Computed values

[r²SCAN] Ba5Si2N6 (C2/c): electron effective mass m* = 0.62 m₀
[r2SCAN+rVV10] C8H18Cl2N6O4Pt (P-1, No. 2): electron effective mass m* = 30.00 m₀
[r2SCAN+U] AgMgNiF6 (C2/c, No. 15): electron effective mass m* = 3.00 m₀
[r²SCAN] AcGaWO6 (P312, No. 149): electron effective mass m* = 1.00 m₀